{"compound": "tetragonal SrMg₂V₂O₈", "space_group": "I4₁cd", "system": "temp. 600 K", "method": "DFT-r2SCAN", "median free path (heat carriers) [nm]": 4.5, "median speed (heat carriers) [km/s]": 2.4, "median lifetime (heat carriers) [ps]": 2.0}
{"compound": "cubic CdRh₂O₄", "space_group": "Fd-3m", "method": "DFT-r2SCAN", "rms displacement along one axis at 0 K (Cd) [Å]": 0.037, "rms displacement along one axis at 0 K (Rh) [Å]": 0.029, "rms displacement along one axis at 0 K (O) [Å]": 0.050}